Calculations on orthorhombic YScCoNi (Pmc2$_1$) with PBE yield a calculated VBM–CBM gap of 0.00 eV.
Calculations on rhombohedral CsRbF$_2$ (R$\bar{3}$m) with PBE+D3 yield a calculated VBM–CBM gap of 5.37 eV.